Computed values

r2SCAN run on Ag3ZnGa3 (space group P63/m, no. 176) finished: DOS at the Fermi level = 0.27 per eV per atom
r2SCAN run on Ta2N (space group P-31m) finished: DOS at the Fermi level = 0.29 per eV per atom
r2SCAN run on La3Pt4Ge6 (space group P21/m, no. 11) finished: DOS at the Fermi level = 0.37 per eV per atom
r2SCAN+rVV10 run on BaPt4Bi12 (space group Im-3) finished: DOS at the Fermi level = 0.52 per eV per atom
r2SCAN run on Sc2WMoC3 (space group Cm, no. 8) finished: DOS at the Fermi level = 0.29 per eV per atom
r2SCAN run on Sr2AgIn2 (space group Amm2, no. 38) finished: DOS at the Fermi level = 0.45 per eV per atom
r2SCAN run on Pt8GaSi2 (space group C2/m) finished: DOS at the Fermi level = 0.37 per eV per atom
r2SCAN run on La2Pt3Al5 (space group Ibam, no. 72) finished: DOS at the Fermi level = 0.50 per eV per atom
r2SCAN run on ScTiCu4Zn2 (space group P4/mmm) finished: DOS at the Fermi level = 0.49 per eV per atom
r2SCAN run on Sr2IrSi3 (space group Fmmm, no. 69) finished: DOS at the Fermi level = 0.38 per eV per atom
r2SCAN run on Ti6VAl3 (space group P21/m, no. 11) finished: DOS at the Fermi level = 0.69 per eV per atom
r2SCAN run on NiPd6Ga2 (space group Fmmm) finished: DOS at the Fermi level = 0.40 per eV per atom
r2SCAN run on YCuSbO (space group P4/nmm, no. 129) finished: DOS at the Fermi level = 0.19 per eV per atom
r2SCAN run on LaBi2F11 (space group Ibam, no. 72) finished: DOS at the Fermi level = 0.079 per eV per atom
r2SCAN run on ThCr2Si2-type KNi2Se2 finished: DOS at the Fermi level = 0.55 per eV per atom
r2SCAN run on YCoBN (space group P4/nmm, no. 129) finished: DOS at the Fermi level = 0.23 per eV per atom
r2SCAN run on Eu5Pt2 (space group C2/c, no. 15) finished: DOS at the Fermi level = 0.77 per eV per atom
r2SCAN run on Ra2HgF8 (space group Immm) finished: DOS at the Fermi level = 0.58 per eV per atom
r2SCAN run on UPdSi (space group Pnma, no. 62) finished: DOS at the Fermi level = 0.75 per eV per atom
r2SCAN run on AuZn3 (space group Pmmn, no. 59) finished: DOS at the Fermi level = 0.21 per eV per atom
r2SCAN run on Sc4RuPt3 (space group I4/mmm, no. 139) finished: DOS at the Fermi level = 0.42 per eV per atom
r2SCAN run on Ca4Al3Sn (space group Pmm2, no. 25) finished: DOS at the Fermi level = 0.52 per eV per atom
r2SCAN run on NaSi17 (space group Fd-3m, no. 227) finished: DOS at the Fermi level = 0.13 per eV per atom
r2SCAN run on SrCa3Ru2O8 (space group Iba2, no. 45) finished: DOS at the Fermi level = 0.19 per eV per atom